Simulation summary

wz-ZnO(10-10) surface, modified from bare by replacing O with 2 F (4.5 nm⁻²), recoil ejection of ZnF from the surface, one trajectory at a recoil energy of 7.219 eV, collective outward-normal kick to ZnF including bridging ligands, 1 Zn-O, 4 Zn-F and 1 F-Zn surface bonds, Zn 0.88 Å below the highest atom, 1.34 nm² cell, 0 K, departing species defined as the kicked atoms and any ligands hanging on them, excluding any that split off | r²SCAN molecular dynamics (remark: may be off, as the trajectory didn't conserve energy well) | departing fragment's kinetic energy normal to the surface at 129.2 fs 1.07 eV | departing fragment's kinetic energy normal to the surface at 164.12 fs 0.79 eV | departing fragment's kinetic energy normal to the surface at 199.18 fs 0.87 eV | departing fragment's kinetic energy normal to the surface at 235.18 fs 0.94 eV
initially bare monoclinic HfO2(-111), then modified (O replaced by S: 6.9 per nm²), recoil ejection of Hf from the surface, kick along the outward normal to the Hf atom, which has 5 Hf-S bonds to the surface and lies 1.21 Å below the highest atom, 1.31 nm² cell at 0 K, one trajectory after a recoil of 16.09 eV, the departing fragment being the kicked atoms with any ligands that hung on them, less any that have broken away | r²SCAN molecular dynamics | departing fragment's kinetic energy normal to the surface at 13.99 fs 14.52 eV | departing fragment's kinetic energy normal to the surface at 25.63 fs 12.89 eV | departing fragment's kinetic energy normal to the surface at 40.42 fs 11.53 eV | departing fragment's kinetic energy normal to the surface at 53.45 fs 10.24 eV | departing fragment's kinetic energy normal to the surface at 70.38 fs 8.20 eV | departing fragment's kinetic energy normal to the surface at 88.38 fs 6.09 eV
clean Cu(111) + 6.1 H/nm², recoil ejection of CuH from the surface, outward normal recoil on the CuH moiety as a whole, bridging ligands shared with neighbours included, surface coordination 9 Cu-Cu/1 Cu-H/2 H-Cu, Cu 0.94 Å down from the highest atom, 0.66 nm² surface cell, 0 K, 5.365 eV, one trajectory, ejecta defined as the kicked atoms with ligands still bound, less any that have separated | r²SCAN molecular dynamics | departing fragment's kinetic energy normal to the surface at 13.99 fs 4.92 eV | departing fragment's kinetic energy normal to the surface at 27.11 fs 4.60 eV | departing fragment's kinetic energy normal to the surface at 40.22 fs 3.96 eV | departing fragment's kinetic energy normal to the surface at 55.62 fs 2.91 eV | departing fragment's kinetic energy normal to the surface at 75.42 fs 1.88 eV | departing fragment's kinetic energy normal to the surface at 99.62 fs 0.96 eV
reconstructed OH-terminated amorphous SiO2 after addition of HF at 0.7 per nm², recoil ejection of SiF(OH) from the surface, SiF(OH) launched outward along the surface normal with 15.68 eV, all its atoms at one velocity, 2 Si-O surface bonds, Si 2.58 Å below the highest atom, 1.45 nm² cell at 0 K, single run, the outgoing fragment being the kicked atoms with any ligands still hanging on, minus any that broke away | r²SCAN molecular dynamics (remark: a learned potential made the glass) | departing fragment's kinetic energy normal to the surface at 154.25 fs 0.49 eV | departing fragment's kinetic energy normal to the surface at 191.75 fs 0.66 eV